formula; symmetry; case; theory; ΔE_ads(CO) at the r²SCAN level [eV]
tetragonal LaMg4Pd2(100) slab; P4_2/mnm, no. 136; slab: large; r²SCAN; -1.771
Ti4SiN2; Cmcm; (130) surface; r²SCAN; -2.378
hexagonal HfPtAl(11-21) slab; P-62m, no. 189; slab: large; r²SCAN; -2.004
monoclinic CuAlP2S6(001) slab; P2_1, no. 4; slab: large; r²SCAN; -0.42
monoclinic ScHfN2; C2/m, no. 12; slab: large; r²SCAN; -0.772
tetragonal NdRh2Si2(001) slab; I4/mmm, no. 139; slab: large; r²SCAN; -2.021
vysotskite (PdS); P4_2/m, no. 84; -; r²SCAN; -1.276
Zr2SnC MAX phase(0001) slab; -; -; r²SCAN; -3.245
tetragonal Sc3Rh5B2(311) slab; P4/mbm, no. 127; -; r²SCAN; -2.334
rock-salt TiC; Fm-3m; (100) surface; r²SCAN; -1.41
orthorhombic Pt2Ge3(410) slab; Pnma, no. 62; -; r²SCAN; -1.197
tetragonal Mg2Ir5AlB2(210) slab; P4/mbm, no. 127; slab: large; r²SCAN; -2.86